Calculated properties

* free monolayer of h-BN, one impact of a neutral 25 eV Ar atom, incident along the normal, on a line that passes 0.08 Å from N at the top and 1.38 Å from B at the top, slab at 0 K, depths below the host's highest atom, negative above it: r²SCAN molecular dynamics (remark: one trajectory, not a mean) kinetic energy of the projectile at t = 103 fs 2.63 eV
* H interstitial close to the Si(001)/SiO₂ interface, 0.5 Å within the Si at interface 1, 2 Si bonding partners in the +1 state and 1 Si in the -1 state, E_F = VBM(Si), H₂ molecule as reference: HISS (remark: one site in one model; its depth differs with its charge; not checked against measurements) E^f (q = +1) 0.38 eV, E^f (q = -1) 2.54 eV
* ruthenium metal (Ru) (space group P6₃/mmc), chlorine atoms randomly occupying ruthenium lattice sites, 3.1 defects per 100 lattice sites: PBEsol r.m.s. atomic displacement √⟨u²⟩ relative to the lattice sites 0.11 Å, maximum principal strain relative to the perfect crystal at equal volume, in any cell, ±2 percentage points 0.1 %
* bare (1̄11) surface of monoclinic HfO₂, surface Hf atom (bonded to 6 O and H; 1.4 Å below the adsorbate-free surface's top heavy atom) beside intact adsorbed SiH3(NiPr2), adsorption density 0.76 nm⁻²: PBEsol ΔSCF on r²SCAN+rVV10 geometries (remark: its lab check passed, but had no case like this; at best metastable, as a reacted form is lower; less sure for a transition metal in a compound) Hf 4f7/2 relative binding energy (substrate line set to zero) -0.03 eV
* interstitial F near the interface of amorphous Al2O3 on amorphous InGaZn4O7, 0.1 Å into the amorphous Al2O3 from interface 1, bonded to 1 Al + 1 Zn at charge +1, bonded to 2 Al at charge -1: HSE06 (remark: one site in one model; a metastable level; the glass itself may hold the carrier; includes a wider rearrangement of the stack; involves a charge at which the stack's own anions bond to each other; the defect moves or rebonds away from this site; not converged with the cell's size; this method missed its lab check; includes rebonding) mass-weighted distortion ΔQ (+1/0) 12.6 amu^½ Å
* aqueous oxidation of the Si-H bond of Si(CH3)3-H (a cluster model of hydrogen-rich SiC or SiCO) by H2O2, single-step oxidation in 1 M etchant, 3 extra water molecules treated explicitly: ωB97M-V/SMD//B3LYP-D4 (remark: this method missed its lab check; probably too high, as this functional overestimates saddles with a long O-O bond) Gibbs energy of activation Δ‡G from separate reactants (T = 25 °C, making Si–O and H–O, breaking Si–H and O–O, transferring 4 H) 165.0 kJ mol⁻¹
* bare germanium (001) wafer surface, 2×1 reconstructed, reaction SiH2Br2(g) → SiH2Br* + Br* (dissociative adsorption; the two halves go to facing atoms of two dimer rows) at whichever two nearby dimer atoms give the lowest path (bare Ge and bare Ge), periodic surface cell, 2.56 nm²: r²SCAN+rVV10 ZPE contribution to the adsorption energy of the precursor state before reaction 0.01 eV, change in the product's energy relative to the separated reactants on including ZPE 0.01 eV
* tetragonal (P42/nmc) ZrO₂:V,N with V at a cation-site fraction of 6.25% and N at an anion-site fraction of 3.12%, fully relaxed Zr₃₀V₂O₆₂N₂ supercell, one special quasi-random structure: r²SCAN+rVV10 average dynamical charge of V, Born (transverse) 4.95 e, average dynamical charge of Zr, Born (transverse) 5.49 e, average dynamical charge of O, Born (transverse) -2.73 e, average dynamical charge of N, Born (transverse) -2.72 e
* α-quartz SiO₂(101̄0), vicinal silanol density 7.6 nm⁻², band of the symmetric C-H stretch of CH3 bonded to Si (3 modes per cell) at the reacting site after the step O-H* + SiMe3(NMe2) → O-SiMe3* + HNMe2, supercell cross-section 1.3 nm²: rev-vdW-DF2 (remark: the product may have lower forms) mean length of the bonds involved in the stretch 1.103 Å
* sapphire (aluminium oxide), Cl-for-O substitution, spin magnetic moments of 1 and 0 μB in charge states 0 and -1, respectively: HISS (remark: one charge is never the lowest (negative U); such values missed their lab check) vertical electron photoionization energy of the defect in charge state -1 3.41 eV, vertical optical emission energy, defect to valence band, charge -1 before capture 6.04 eV
* amorphous In₂O₃ (a-In₂O₃), In atom (bonded to 5 O at 2.08 to 2.23 Å), defect-free, melt-quenched sample 7: LAK on r²SCAN geometries (remark: such values missed their lab check, which had only other elements; a learned potential made the glass) ¹¹⁵In C_Q 274 MHz
* amorphous phase of In-Ga-Zn-O with 1:3:2 cation stoichiometry, O atom (bonded to 3 Ga; 3.94 Å from the defect) at interstitial H (charge +1; as a hydroxyl; nearest metals Zn at 2.3 Å, Ga at 2.3 Å, Zn at 2.8 Å, Ga at 2.9 Å and Ga at 3.0 Å): r2SCAN (remark: such values missed their lab check; a learned potential made the glass; includes a lasting rearrangement of the glass) ¹⁷O NMR quadrupolar coupling parameter C_Q 6.43 MHz, EFG asymmetry parameter η 0.24
* In (space group I4/mmm), body-centred tetragonal structure, in shear on (011) along [1-11], other stresses relaxed: RPBE (remark: in r2SCAN the structure is unstable, or nearly so, even before it's strained; so low a stress is rough, and there may be a later peak) true shear stress τ at γ = 1.4% 0.02 GPa, true shear stress τ at γ = 3.5% 0.03 GPa, true shear stress τ at γ = 7% 0.11 GPa, true shear stress τ at γ = 10.5% 0.24 GPa, true shear stress τ at γ = 14% 0.37 GPa, true shear stress τ at γ = 17.5% 0.44 GPa
* magnesia (MgO) (space group Fm3̄m), complex formed by an Al-for-Mg substitution and a Mg monovacancy, charge +1, spin 1, about C2v symmetry, nucleus: Mg with 6 O at 2.01 to 2.23 Å, 2.23 Å from the atom with the most spin, mean of 2 alike: HSE06 ²⁵Mg NQCC 6.35 MHz, EFG asymmetry parameter η 0.08, Voronoi spin population of the atom 0.008 electrons, s contribution to the site's PAW-sphere spin magnetisation -0.002 electrons, local p-channel spin population (PAW-sphere projection) 0.001 electrons, integrated d spin density inside the atomic PAW sphere 0.003 electrons
* amorphous In-Zn-O with In:Zn = 1:2, O atom (bonded to 3 In at 2.04 to 2.10 Å), defect-free, melt-quenched sample 5: LAK on r²SCAN geometries (remark: such values missed their lab check; a learned potential made the glass; the sign means little, as η is near 1) ¹⁷O NMR quadrupolar coupling parameter C_Q 3.93 MHz
* a free-standing (011) film of 8 cation layers cut from polar orthorhombic (Pca21) ZrO2, polar axis c, 1×2 cell, with 1 × (F⁻ added on the positive face and O replaced by F on the negative face) per 76 Å² cell: r²SCAN on r²SCAN+rVV10 geometries (remark: not checked against measurements; includes the effect of the field from its faces' net charge; the bare film is only metastable; it may have no barrier to the lower form; only metastable) reaction energy per pair of surface charges added to the bare film, consuming HF and releasing H₂O (negative = favorable) -4.579 eV